Computed values

r2SCAN run on GeAs2S2Te2 (Imm2, orthorhombic), at a pressure of 3 GPa finished: lattice constant a = 5.346 Å, lattice constant b = 5.608 Å, lattice constant c = 11.04 Å, density = 5.435 g/cm³, mean distance to the nearest neighbour = 2.424 Å, shortest distance from Ge to its first shell of neighbours = 2.226 Å
PBE run on Ta2O5 (Pmm2) finished: lattice constant a = 3.869 Å, lattice constant b = 7.410 Å, lattice constant c = 6.234 Å, density = 8.210 g/cm³, mean distance to the nearest neighbour = 1.950 Å, shortest distance from Ta to another atom = 1.932 Å [lab value: Ta2O5 (phase not stated): density 8.2 g/cm³ (printed as specific gravity)]
r2SCAN run on SnHfS4 (Cmmm, orthorhombic), -0.8% (001) biaxial strain finished: lattice constant a = 8.429 Å, lattice constant b = 8.553 Å, lattice constant c = 3.763 Å, density = 5.209 g/cm³, mean distance to the nearest neighbour = 2.506 Å, shortest distance from S to its first shell of neighbours = 2.502 Å
PBE+D3(BJ) run on ordered W0.75Mo0.25Te2 (Pm, monoclinic), under uniaxial strain of +2.25% in the [001] direction finished: lattice constant a = 6.263 Å, lattice constant b = 3.473 Å, lattice constant c = 13.77 Å, density = 9.252 g/cm³, mean distance to the nearest neighbour = 2.745 Å, shortest distance from Te to its first shell of neighbours = 2.710 Å
PBEsol run on CdZnO2 (P3m1), -1% biaxial strain in the (0001) plane finished: lattice constant a = 3.351 Å, lattice constant c = 17.04 Å, density = 6.306 g/cm³, mean distance to the nearest neighbour = 2.044 Å, shortest distance from Cd to its first shell of neighbours = 2.158 Å, longest distance from Cd to its first shell of neighbours = 2.197 Å
PBE run on TiSnS4, sheet finished: lattice constant a = 3.549 Å, lattice constant b = 6.295 Å, mean distance to the nearest neighbour = 2.485 Å, height between the outermost atoms = 2.905 Å
PBE run on Co2Pt3PdNi2 (Pmm2) finished: lattice constant a = 3.745 Å, lattice constant b = 3.820 Å, lattice constant c = 7.503 Å, density = 14.34 g/cm³, mean distance to the nearest neighbour = 2.606 Å, shortest distance from Pd to its first shell of neighbours = 2.630 Å
PBEsol run on PbSnSSe (R3m), at 2 GPa finished: lattice constant a = 4.144 Å, lattice constant c = 20.29 Å, density = 7.212 g/cm³, mean distance to the nearest neighbour = 2.893 Å, shortest distance from Sn to its first shell of neighbours = 2.852 Å, longest distance from Sn to its first shell of neighbours = 2.937 Å
PBEsol run on ordered Hf0.75Zr0.25O2 (I-42m, tetragonal), under uniaxial strain of -1% in the [001] direction finished: lattice constant a = 5.041 Å, lattice constant c = 10.18 Å, density = 9.686 g/cm³, mean distance to the nearest neighbour = 2.063 Å, shortest distance from O to its first shell of neighbours = 2.059 Å, longest distance from O to its first shell of neighbours = 2.572 Å
PBE+U run on Mn3VO4F3 (R3) finished: lattice constant a = 14.71 Å, lattice constant c = 3.714 Å
PBE run on Al12NiTm2 (P4/nbm, tetragonal) finished: lattice constant a = 5.855 Å, lattice constant c = 16.18 Å
PBEsol run on ordered Mg0.25Cd0.25Zn0.5O (Cm, monoclinic), under uniaxial strain of +3% in the [010] direction finished: lattice constant a = 11.99 Å, lattice constant b = 3.426 Å, lattice constant c = 5.708 Å, density = 5.311 g/cm³, mean distance to the nearest neighbour = 1.998 Å, shortest distance from Zn to its first shell of neighbours = 1.957 Å
PBE run on ordered Ta0.5Nb0.5P (Cm, monoclinic), at a pressure of 3 GPa finished: lattice constant a = 11.83 Å, lattice constant b = 3.322 Å, lattice constant c = 6.662 Å, density = 8.881 g/cm³, mean distance to the nearest neighbour = 2.524 Å, shortest distance from Nb to its first shell of neighbours = 2.522 Å
PBEsol run on Sn4PbS5 (I4/mmm, tetragonal) finished: lattice constant a = 4.084 Å, lattice constant c = 28.89 Å, density = 5.805 g/cm³, mean distance to the nearest neighbour = 2.843 Å [lab value: Sn4PbS5 (montesite): density 5.66 g/cm³ (natural, massive; species status uncertain)]
PBEsol run on ordered MgS0.5Se0.5 (P-4m2, tetragonal), under uniaxial strain of +0.5% in the [110] direction finished: lattice constant a = 4.104 Å, lattice constant c = 5.770 Å, density = 2.728 g/cm³, mean distance to the nearest neighbour = 2.487 Å, shortest distance from S to its first shell of neighbours = 2.465 Å, longest distance from S to its first shell of neighbours = 2.465 Å
LDA run on Ta3Hf4 (Imm2, orthorhombic), at a pressure of 12 GPa finished: lattice constant a = 2.787 Å, lattice constant b = 4.592 Å, lattice constant c = 19.54 Å, density = 16.69 g/cm³, mean distance to the nearest neighbour = 2.747 Å, shortest distance from Hf to its first shell of neighbours = 2.731 Å
PBE run on AuAg8In2Sb (Amm2) finished: lattice constant a = 4.186 Å, lattice constant b = 6.155 Å, lattice constant c = 18.18 Å, density = 10.01 g/cm³, mean distance to the nearest neighbour = 2.931 Å, shortest distance from Sb to its first shell of neighbours = 2.948 Å
LDA run on ordered GeS0.5Se0.5 (P4/mmm, tetragonal), at a pressure of 2 GPa finished: lattice constant a = 3.799 Å, lattice constant c = 5.373 Å, density = 5.489 g/cm³, mean distance to the nearest neighbour = 2.686 Å, mean distance from the Ge site to its 6 nearest neighbours = 2.686 Å
PBEsol run on Sc2NbVAl4Sb4 (C222) finished: lattice constant a = 9.114 Å, lattice constant b = 9.384 Å, lattice constant c = 5.321 Å, density = 6.048 g/cm³, mean distance to the nearest neighbour = 2.776 Å, shortest distance from Al to its first shell of neighbours = 2.772 Å
r2SCAN run on Sn2CoAu (P3m1, trigonal), +1% (0001) biaxial strain finished: lattice constant a = 4.150 Å, lattice constant c = 15.79 Å, density = 10.43 g/cm³, mean distance to the nearest neighbour = 2.596 Å, shortest distance from Co to its first shell of neighbours = 2.375 Å, longest distance from Co to its first shell of neighbours = 2.682 Å
PBEsol run on Sb2WO6 (Aea2, orthorhombic) finished: lattice constant a = 5.314 Å, lattice constant b = 16.88 Å, lattice constant c = 5.420 Å, density = 7.149 g/cm³, mean distance to the nearest neighbour = 1.938 Å [lab value: Sb2WO6 (tungstibite, P21212): density 6.9 g/cm³ (single crystal)]
PBEsol run on Ga3PAs2 (Cm, monoclinic) finished: lattice constant a = 20.52 Å, lattice constant b = 3.950 Å, lattice constant c = 6.838 Å, density = 4.955 g/cm³, mean distance to the nearest neighbour = 2.400 Å
PBEsol run on ordered Mg0.75Cd0.25S (P-43m, cubic) finished: lattice constant a = 5.692 Å, density = 2.823 g/cm³, mean distance to the nearest neighbour = 2.455 Å, shortest distance from Mg to its first shell of neighbours = 2.446 Å, longest distance from Mg to its first shell of neighbours = 2.446 Å
PBEsol run on B1 TiC, at a pressure of 4 GPa finished: lattice constant a = 4.274 Å, density = 5.095 g/cm³, mean distance to the nearest neighbour = 2.137 Å, shortest distance from C to its first shell of neighbours = 2.137 Å, longest distance from C to its first shell of neighbours = 2.137 Å, change in volume = -1.451 % [lab value: TiC (NaCl type, Fm-3m) at ambient pressure: a = 4.319 Å; TiC (cubic, Fm-3m) at ambient pressure: density 4.9 g/cm³]
PBEsol run on WSiC2 (P3m1, trigonal) finished: lattice constant a = 3.098 Å, lattice constant c = 22.03 Å, density = 8.559 g/cm³, mean distance to the nearest neighbour = 1.940 Å, shortest distance from C to its first shell of neighbours = 1.888 Å, longest distance from C to its first shell of neighbours = 2.093 Å
PBEsol run on SrRuO3 (I4/mcm), -1% biaxial strain in the (001) plane finished: lattice constant a = 5.427 Å, lattice constant c = 7.972 Å, density = 6.696 g/cm³, mean distance to the nearest neighbour = 2.076 Å, shortest distance from O to its first shell of neighbours = 1.957 Å, longest distance from O to its first shell of neighbours = 1.993 Å [lab value: unstrained SrRuO3 (orthorhombic, Pnma): density 6.484 g/cm³]
PBEsol run on MgNaHCl2 (P2/m, monoclinic) finished: lattice constant a = 3.639 Å, lattice constant b = 3.552 Å, lattice constant c = 6.944 Å, density = 2.206 g/cm³, mean distance to the nearest neighbour = 2.353 Å, β of the conventional cell = 90.56 °
PBEsol run on GaAl3N4 (Pm) finished: lattice constant a = 5.044 Å, lattice constant b = 3.130 Å, lattice constant c = 5.418 Å, density = 4.013 g/cm³, mean distance to the nearest neighbour = 1.897 Å, β of the conventional cell = 90.03 °
PBE run on Y3NiAlS7 (P63), +1% biaxial strain in the (0001) plane finished: lattice constant a = 9.667 Å, density = 3.906 g/cm³, mean distance to the nearest neighbour = 2.435 Å
PBEsol run on ScGaAlN3 (I4mm), -3% biaxial strain in the (001) plane finished: lattice constant a = 2.957 Å, lattice constant c = 13.00 Å, density = 5.369 g/cm³, mean distance to the nearest neighbour = 2.054 Å, shortest distance from Sc to its first shell of neighbours = 2.095 Å, longest distance from Sc to its first shell of neighbours = 2.241 Å
PBEsol run on Ga6AgIr (P-6m2, hexagonal), at a pressure of 4 GPa finished: lattice constant a = 4.379 Å, lattice constant c = 7.958 Å, density = 9.027 g/cm³, mean distance to the nearest neighbour = 2.563 Å, shortest distance from Ir to its first shell of neighbours = 2.528 Å, longest distance from Ir to its first shell of neighbours = 2.853 Å
PBE run on Ni2Cr4B (Fd-3m, cubic) finished: lattice constant a = 10.66 Å